Computed values

With B3LYP-D4/C-PCM, we obtain for acid hydrolysis of the Al–O bond in the Al2O3 cluster model AlF2(H2O)-OAl(OH)2(H2O) by aqueous H3O⁺ (3 additional explicit water molecules, 1 M etchant, hydrolysis) (remark: this method missed its lab check; the metal has fewer neighbors than in many solids, so may react far more easily than its film; the metal may hold too few waters; ωB97M-V's barriers on metals are below measured ones; forms with a further bridge, which can be much lower, were left out) a ΔG at 25 °C from the lower to the upper of the two points defining the ωB97M-V barrier of 31.0 kJ/mol.
Calculations on Ga(Zr) in orthorhombic ZrSi2 (Cmcm, orthorhombic) with r²SCAN yield a Bader charge on Ga of 0.24 e, a Ga site moment, m(Ga) of 0 μ_B, a relaxation volume of 3.0 Å3 and a d_min(Ga-Si) of 2.61 Å.
With r²SCAN+rVV10 with PBEsol's Born charges and ε∞, we obtain for rutile TiO2 with 1 Ti replaced by Be and 2 by Sb in a supercell of 16 formula units (lowest in energy of the configurations sampled, zero-stress P1 structure, undistorted rutile axes a ≤ b, monodomain at 0 K with strain held fixed) (remark: this method missed its lab check; the rutile cell is partly reconstructed; the rutile cell can't hold a distortion that may lower it; the cell is polar, so this may be a frozen ferroelectric's response; undoped rutile TiO2 comes out much too soft) a c-axis large-signal dielectric constant κ for a ±1 MV/cm field swing of 128, a field-induced polarization at 1 MV/cm along c (stiffer field polarity) of 11.13 μC/cm², an energy storage density at 1 MV/cm in the stiffer direction along the c axis of 5.28 J/cm³, a P(1 MV/cm) − P(0) along c in the softer sense of 11.32 μC/cm² and a volumetric energy density stored on charging to 1 MV/cm along c with the softer bias polarity of 5.39 J/cm³.
Calculations on reacted HCl (split into Cl (on In) and H (on O)) on bare (111) slab of bixbyite-phase In2O3 (adsorbed at a surface density of 0.56 × 10¹⁴ per cm²) with r²SCAN on r²SCAN+rVV10 geometries (remark: other products may be lower) yield a vacuum level (VL) shift due to the adsorbate, referenced to the adsorbate-free surface of -0.04 eV.
With GGA-PBEsol, we obtain for Be-doped wurtzite ZnO with Be on 8.33% of cation sites ((0001) film, -2% biaxial strain, Zn44Be4O48 SQS cell, homogeneous polarization switching via the h-BN-like structure) (remark: the same calculation in r2SCAN+rVV10 missed its lab check; real films switch at far lower fields) an intrinsic coercive field for forward switching, from the steepest slope of the energy path of 39.0 MV/cm and an ideal coercive field from the steepest point of the switching energy profile, backward of 39.5 MV/cm.
Calculations on the reaction dmap* → CH3N(CH3)CH2C(CH3)O* + H* on Ni-terminated δ-Ni2Si(100) (axes b < a < c) precovered with 15.3 Si per nm² (1.05 nm² cell, dmap: 1-dimethylamino-2-propoxide) with r²SCAN+rVV10//rev-vdW-DF2 (remark: the same calculation in rev-vdW-DF2 missed its lab check on clean surfaces' barriers; the surface itself rearranges; a structure isn't fully relaxed) yield an Ea of the reverse step, with the products adsorbed apart as the reference of 1.64 eV.
Calculations on an O atom (bonded to 2 In and 2 Zn; 3.40 Å from the defect) at interstitial H (charge -1; as a hydroxyl; nearest metals Zn at 2.5 Å, In at 2.8 Å, Zn at 2.9 Å, Zn at 3.1 Å and In at 3.1 Å) in amorphous indium zinc oxide with an atomic In:Zn ratio of 1:2 with HSE06 on r²SCAN geometries (remark: such values missed their lab check; a learned potential made the glass; it may ionize in a larger cell; metals trap two of the electrons, and in HSE06 such forms are almost never as stable as charge +1) yield a C_Q (e²qQ/h) of ¹⁷O of -4.24 MHz.
With HSE, we obtain for an O vacancy near the interface of HfO2/SiO2 on Si(001) (0.9 Å into the amorphous HfO2 from interface 3, the second interface of SiO2 with HfO2, at a site bonded to 2 Hf + 1 Si) (remark: one site in one model; includes a wider rearrangement of the stack; its rebonding leaves an atom further out short of a bond; not converged with the cell's size; a lower structure may be missing; this method missed its lab check; includes rebonding) a total mass-weighted displacement, +2/0 of 23.5 amu^½ Å.
Calculations on the V(C)–Si(C) pair in 4H-SiC (hk configuration on the C sublattice, M = 1 μB (q = +1) and 0 μB (q = 0), metastable geometry in the +1 charge state) with HSE (remark: such barriers missed their lab check, and real ones can be far lower) yield a classical barrier for electron capture at charge state +1 (configuration-coordinate diagram) of 1.27 eV, a nonradiative electron capture barrier in the Marcus approximation, charge state +1 before capture of 0.76 eV and a Marcus hole-capture barrier, q = 0 of 0.21 eV.
Calculations on a surface Hf atom (bonded to 6 O and H; 1.6 Å below the adsorbate-free surface's top heavy atom; one of 2 alike) beside intact adsorbed BH3 on hydroxylated (-111) face of monoclinic-phase HfO2 bearing 2.3 terminal and 2.3 bridging OH groups per square nanometer (adsorbed at a surface density of 0.76 × 10¹⁴ per cm²) with r²SCAN+rVV10 yield a d_min(Hf–O) of 2.01 Å, a longest Hf–O bond of 2.31 Å and a r(Hf-H) of 2.23 Å.
With rev-vdW-DF2, we obtain for the reaction ScCp2Cl* → Sc(cyclo[CCHCHCHCH])CpCl* + H* on Al/Sc-terminated Al3Sc(111) precovered with 2.5 (Cp) per nm² (2.03 nm² cell) (remark: this method missed its lab check on clean surfaces' barriers; the surface itself rearranges; any barrier to entering the layer is left out) a TS energy vs. gas-phase reactant of 0.20 eV.
With HSE06 on r²SCAN+rVV10 geometries, we obtain for Mg/Si co-substituted wurtzite GaN with cation-site fractions of 16.7% Mg and 16.7% Si ((0001) film, +2% biaxial strain, Ga32Mg8Si8N48 SQS cell, homogeneous polarization switching via the h-BN-like structure) (remark: not checked against measurements) a polarisation switching barrier of 439.6 meV per formula unit.